[revTPSS] La2BiO2 [I4/mmm], +1.6% biaxial strain in the (001) plane, other dimensions held: density of electronic states g(E) within roughly 0.2 eV on either side of the Fermi level = 0.163 states/eV per atom
[PET-OMat-S (machine-learned potential)] hexagonal Zr3IrCuNiAl3 [P-6, no. 174]: formation energy = -0.68 eV/atom
[r2SCAN] WAs [P4/nmm]: density of electronic states g(E) within roughly 0.2 eV on either side of the Fermi level = 0.459 states/eV per atom, average electron speed at the Fermi level = 6.150 10⁵ m/s
[HSE06] tetragonal Pt2AgZn intermetallic [P4/mmm, no. 123], under an applied pressure of 6 GPa: density of electronic states g(E) within roughly 0.2 eV on either side of the Fermi level = 0.250 states/eV per atom
[PBEsol] cubic lithium scandium nickel silicide LiScNiSi [F-43m, no. 216], (001)-plane biaxial strain: -1.2%: softest optical mode frequency at q = 0 (negative if unstable) = 221.9 cm^-1
[DSH] BaAuO2 [C2/m]: calculated minimum direct band gap = 3.824 eV
[LDA] orthorhombic gold tin telluride Au2SnTe3 [Cmc2_1, no. 36] (remark: doubtful: it includes the strain energy of another functional's geometry): formation energy = -0.02 eV/atom
[PET-OMat-S (machine-learned potential)] monoclinic CdBi2Te2Se2 [C2, no. 5]: formation energy = -0.22 eV/atom
[PBEsol] orthorhombic calcium cadmium zinc selenide CaCdZn2Se4 [Pmm2, no. 25] (remark: doubtful): ε∞ (isotropic average) = 6.521, n∞ (orientational average) = 2.554
[HSE06] orthorhombic Ca8N2Sb2TeSe [Amm2, no. 38]: softest optical mode frequency at q = 0 (negative if unstable) = 51.40 cm^-1
[SevenNet-l3i5 (machine-learned potential)] monoclinic In3GaP2As2 [Cm, no. 8]: mean atomic volume = 26.5 A^3/atom
[rVV10] monoclinic copper gold fluoride CuAu3F8 [C2/m, no. 12]: mean atomic volume = 14.9 A^3/atom
[PBEsol] cubic TiIn6 intermetallic [Fm-3m, no. 225]: bulk modulus K = 59 GPa
[HISS] monoclinic W3Ni2 intermetallic [C2/m, no. 12]: mean atomic volume = 13.5 A^3/atom
[r2SCAN+rVV10] Sc3LiAl2 [P4/mmm]: mean atomic volume = 19.8 A^3/atom
[r2SCAN] zinc selenide ZnSe, under uniaxial strain of +3% in the [001] direction, other dimensions fixed: mean nearest-neighbor separation = 2.478 Å, shortest Zn–X distance (X in the first shell) = 2.478 Å, distance from zinc to the furthest atom in its first coordination sphere = 2.478 Å
[LDA] trigonal ZnSnSeO6 [P312, no. 149] (remark: doubtful): ε∞ (isotropic average) = 4.716, n∞ (orientational average) = 2.172
[BEEF-vdW] rhombohedral strontium tin selenide SrSnSe2 [R-3m, no. 166]: elastic Debye temperature θD = 236.6 K
[r2SCAN] Ti3InB4 [Pmmm]: resistivity ρ at 300 K = 27.3 uOhm cm
[r2SCAN] rhombohedral Ga4As3Sb [R3m, no. 160] (remark: without LO-TO splitting): highest Γ-point phonon frequency = 266 cm^-1
[PET-MAD-S 1.6 (machine-learned potential)] tetragonal TiPtZn intermetallic [P4/nmm, no. 129]: elastic stiffness constant C44 = 46.32 GPa, Poisson's ratio (Voigt–Reuss–Hill average) = 0.370
[r2SCAN] chalcopyrite CdGeP2 [I-42d, no. 122]: softest optical mode frequency at q = 0 (negative if unstable) = 64.75 cm^-1
[SOGGA11] ScTi2N [Cmmm]: formation energy = -0.93 eV/atom
[HISS] monoclinic Na2YBiTe3Se [Pm, no. 6], (010)-plane biaxial strain: -1%: calculated energy gap = 2.30 eV